K2SbTe4Y (#10), neutral antisite Sb on the Y sublattice, supercell size: 32 atoms, reference: pure elements | TM (remark: doubtful: it includes the strain energy of another functional's geometry) | E_form 3.70 eV
Rh2SnY (#194), neutral Y-site vacancy, supercell size: 32 atoms, reference: pure elements | r²SCAN | E_form 4.60 eV
Hf2Pt9Sb (#123), neutral Pt-site vacancy (site 2 of 4), supercell size: 24 atoms, reference: pure elements | LDA (remark: doubtful: it includes the strain energy of another functional's geometry) | E_form 2.60 eV
Hf2Se6Sn (#12), neutral Se-site vacancy (next to 3 Hf), supercell size: 27 atoms, reference: pure elements | r²SCAN+D3(BJ)-ATM | E_form 2.87 eV
Al2C4Mo3Nb3 (#156), neutral Mo-site vacancy (site 1 of 3), supercell size: 48 atoms, reference: pure elements | SevenNet-0 (machine-learned potential) | E_form 1.65 eV
Hg4MgSeTe4 (#44), neutral antisite Se on the Hg sublattice (site 1 of 4), supercell size: 30 atoms, reference: pure elements | PET-OMAD-S (machine-learned potential) | E_form 1.32 eV
Ta3W (#166), neutral Ta-site vacancy, supercell size: 32 atoms, chemical potential limit: W-rich | PBEsol | E_form 3.38 eV
CrHf2Mo3 (#166), neutral antisite Cr on the Mo sublattice, supercell size: 24 atoms, reference: pure elements | r²SCAN+rVV10 | E_form 0.48 eV
W2AgCuAl8 (P312), neutral Al vacancy (next to 1 Ag, 8 Al, 1 Cu and 2 W), 36-atom cell, from the pure elements | HSE06 (remark: doubtful: it includes the strain energy of another functional's geometry) | E_form 1.95 eV
N7Sc4Y3 (#71), neutral Y-site vacancy (site 2 of 2), supercell size: 28 atoms, reference: pure elements | PET-OMat-S (machine-learned potential) | E_form 8.66 eV
In8P3As5 (R3m), neutral As vacancy (site 5 of 5), 48-atom cell, from the pure elements | HSE06 (remark: doubtful: it includes the strain energy of another functional's geometry) | E_form 3.06 eV
ThIr2Ge2 (P4/nmm), neutral Ir vacancy (5-fold site), 40-atom cell, from the pure elements | PBEsol | E_form 1.70 eV
GeMgP2 (#115), neutral antisite P on the Ge sublattice, supercell size: 32 atoms, reference: pure elements | MS0 | E_form 1.28 eV
CoCu2Ni (#156), neutral Ni-site vacancy, supercell size: 36 atoms, reference: pure elements | r²SCAN | E_form 1.61 eV
Al3In3P4Sb2 (#1), neutral In-site vacancy (next to 3 P and 1 Sb), supercell size: 48 atoms, reference: pure elements | r²SCAN+D3(BJ) (remark: doubtful) | E_form 2.50 eV
CoLaZn (#157), neutral Ar at an interstitial site, supercell size: 27 atoms, reference: pure elements | OFR2 (remark: doubtful: it includes the strain energy of another functional's geometry) | E_form 3.25 eV
Al2AsBi (#122), neutral As self-interstitial, supercell size: 32 atoms, reference: pure elements | r²SCAN | E_form 2.59 eV
Ge2IrTi2 (#128), neutral H at an interstitial site, supercell size: 40 atoms, reference: pure elements | MACE-MPA-0 (machine-learned potential) | E_form -0.04 eV
CoSiTi (#129), neutral antisite Ti on the Si sublattice, supercell size: 24 atoms, reference: pure elements | PBEsol | E_form 3.01 eV
Al5CuTi (#160), neutral antisite Cu on the Al sublattice (site 1 of 5), supercell size: 28 atoms, reference: pure elements | MACE-MPA-0 (machine-learned potential) | E_form -0.06 eV
AlIrNiY2 (#44), neutral Ir-site vacancy, supercell size: 30 atoms, reference: pure elements | PBEsol | E_form 2.52 eV
Al4Mo11Nb (#121), neutral Mo-site vacancy (site 1 of 3), supercell size: 32 atoms, reference: pure elements | SOGGA11 (remark: doubtful: it includes the strain energy of another functional's geometry) | E_form 3.18 eV
BrHIY, neutral Y-site vacancy in a sheet, supercell size: 36 atoms, reference: pure elements | MACE-MPA-0 (machine-learned potential) | E_form 5.85 eV
O8SiTi3 (#8), neutral O-site vacancy (site 5 of 8), supercell size: 36 atoms, reference: pure elements | r²SCAN | E_form 5.50 eV